Calculations on MgZn3Se4 in I-42m with r²SCAN yield a ΔEf of -1.0 eV/atom.
With r²SCAN+rVV10, we obtain for graphite (C) in P63/mmc a ΔEf of 0.0 eV/atom. Experimentally, C (diamond, Fd-3m) has a formation enthalpy of 1.897 kJ/mol (298 K, from graphite).
Calculations on Pt2B in P63/mmc with r²SCAN yield a ΔEf of -0.2 eV/atom.
Calculations on Si2Se in Cmcm with r²SCAN+rVV10 yield a ΔEf of -0.2 eV/atom.